Simulation summary

Sc3Ru2Ga (P4/mmm)
functional: TM
formation energy: -0.61 eV/atom

tetragonal AgLuP$_{2}$ (No. 129)
functional: DFT (r2SCAN)
V/N: 18.0 Å3/atom

monoclinic TaBi$_{2}$SbO$_{8}$ (No. 13)
functional: SevenNet-l3i5+D3(BJ) (machine-learned potential)
Voigt–Reuss–Hill shear modulus: 34.82 GPa
aggregate Young's modulus Y (VRH): 94.79 GPa
Voigt-Reuss-Hill Poisson ratio ν$_{VRH}$: 0.361
polycrystalline longitudinal elastic wave velocity v$_{l}$: 4.640 km s⁻¹
isotropic aggregate V$_{S}$: 2.163 km s⁻¹
Debye temperature from elastic constants: 289.1 K

orthorhombic C$_{2}$H$_{2}$N$_{2}$O (No. 62), at 1 GPa
functional: PBEsol+D4
V/N: 10.1 Å3/atom

tetragonal Al$_{5}$Co$_{4}$Mn (No. 123)
functional: SevenNet-0 (machine-learned potential)
minimum optical phonon frequency ω$_{min}$ at the Γ point (imaginary modes negative): 90.93 cm-1

orthorhombic Si$_{2}$CO$_{6}$ (No. 21)
functional: DFT (PBEsol)
remark: doubtful
hole effective mass m$_{h}$* harmonically averaged over directions: 2.431 m_e

RhCo3Ni2Ga6 (I4/mmm), +3% biaxial strain in the (110) plane, other dimensions held
functional: DFT (r2SCAN)
magnetic moment per atom: 0.31 μB per atom

Mo3VS2Se6 (P3m1), on the lattice of Hf3VS2Se6
functional: r2SCAN+rVV10
magnetic moment per atom: 0.13 μB per atom

monoclinic HgCdZn$_{3}$SeTe$_{4}$ (No. 6), uniaxial ε_[010] = +3%, ε$_{⊥}$ = 0
functional: OFR2
remark: doubtful: the gap is so narrow that the bands may be crossed or inverted
calculated E$_{g}$ (direct): 0.132 eV

D019 WCo3 (P63/mmc), -1.2% biaxial strain in the (0001) plane
functional: HSEsol
magnetic moment per atom: 0.62 μB per atom

monoclinic InSc$_{6}$YN$_{8}$ (No. 12), (001) plane strained biaxially by +3%
functional: DFT (PBEsol)
V/N: 12.3 Å3/atom

monoclinic Cr$_{2}$Cu$_{2}$Sr$_{2}$TeS$_{5}$ (No. 6)
functional: HSEsol
remark: doubtful
effective mass of electrons: 0.64 m_e

trigonal HfTa$_{2}$Ge$_{3}$C$_{6}$ (No. 156)
functional: WC
DOS within ~0.4 eV of E$_{F}$: 0.302 states/eV per atom

FeIr2Co (Pmmn)
functional: DFT (r2SCAN)
magnetic moment per atom: 0.97 μB per atom

orthorhombic CdRb$_{2}$Ge (No. 63)
functional: hybrid DFT (HSE06)
V/N: 38.3 Å3/atom

tetragonal GaZn$_{3}$Au$_{4}$Ba$_{2}$ (No. 115)
functional: MACE-MPA-0 (machine-learned potential)
V/N: 23.5 Å3/atom